Computed values

formula  space group  case  functional  remark  result
VTiO4  Pmc21  -  PBEsol  -  E_f -2.73 eV/atom
ZrHf2Se6  P-31m  -  HSE06+D3(BJ)  doubtful: it includes the strain energy of another functional's geometry  E_f -1.53 eV/atom
ordered Sc1.5Al0.5N  P63/mmc  As replacing N (As_N), 1 in 16  r²SCAN  -  substitution energy 4.20 eV
CoScH3  Cmcm  neutral interstitial H (H_i), 40-atom cell, from the pure elements  HSE06  doubtful: it includes the strain energy of another functional's geometry  ΔE_f -2.71 eV
(001)-oriented PdGeBi surface  C2/m  15.0 Å film  MACE-MPA-0 (machine-learned potential)  -  surface formation energy 0.52 J/m²
InZn3La  C2/m  Cd replacing Zn (Cd_Zn) (4-fold site), 1 in 18  PBEsol  -  a-axis lattice constant 6.186 Å; unit-cell parameter b 10.80 Å; lattice parameter c 6.167 Å; average distance from the impurity site to the 4 nearest atoms 2.659 Å; volumetric strain based on volume per atom 1.087 %
SnPdRhHf  F-43m  -  LDA  -  electronic density of states near the Fermi level (within about 0.2 eV) 0.589 states/eV per atom; mean magnitude of the group velocity on the Fermi surface 3.859 10⁵ m/s
(101)-oriented ZnCu2I4 surface  I-42m  15.9 Å film  r²SCAN  -  electron affinity (EA) 3.03 eV